Computed values

Task: estimate the HSE06 result for B on Si's site next to Zn on Si's site in diamond cubic Si [Fd-3m] (charge 0, spin 1/2, about Cs symmetry, nucleus: Si with 4 Si at 2.36 to 2.37 Å, 3.81 Å from the atom with the most spin, mean of 2 alike, the lower in isotropic coupling's size of 2 such) (remark: the ground state is unsure; probably depends on the cell's size).
Answer: net spin within the atom's Voronoi cell 0.020 electrons, atomic s spin population ρ_s (PAW sphere) 0.001 electrons and spin-up minus spin-down p occupation in the atom's PAW sphere 0.009 electrons